Computed values

PBEsol gives ScAlN2 (scandium aluminum nitride) in #115 (at 6 GPa) a lowest optical phonon at the zone centre (negative if imaginary) of 266.8 cm⁻¹, a mean lattice thermal conductivity at 300 K of 86.29 W/(m K), a lattice thermal conductivity across the c axis at 300 K of 102.4 W/(m K), a lattice thermal conductivity along the c axis at 300 K of 53.99 W/(m K) and a mean lattice thermal conductivity at 300 K with a single isotope of each element of 86.36 W/(m K).
r2SCAN predicts that Li2TlCl3 in Immm has a lowest optical phonon at the zone centre (negative if imaginary) of 40.76 cm⁻¹.
WC predicts that ScGaAl2N4 (scandium gallium aluminum nitride) in #111 has a shear modulus (Hill average) of 75.97 GPa, a Young's modulus (Hill average) of 200.3 GPa, an elastic constant C11 of 239.9 GPa, an elastic constant C12 of 151.8 GPa and an elastic constant C13 of 155.8 GPa.
HSE06 gives SnSiS4 in #82 a theoretical band gap of 3.43 eV.
r2SCAN+SOC gives BaCu intermetallic in #194 a formation energy of -0.04 eV per atom.
vdW-DF2 gives Al6C3TeS2 in #5 (remark: doubtful: the gap is so narrow that the bands may be inverted) a hole mass (harmonic mean over directions) of 0.403 m_e.
PBEsol gives Fe5Al4Si (iron aluminum silicide) in #123 ((110) biaxial strain, ε = +1.5%) (remark: without LO-TO splitting) a highest zone-center phonon of 361 cm⁻¹.
PET-MAD-S 1.6 (machine-learned potential) gives Nb2MoPd intermetallic in #123 a lowest optical phonon at the zone centre (negative if imaginary) of 119.2 cm⁻¹.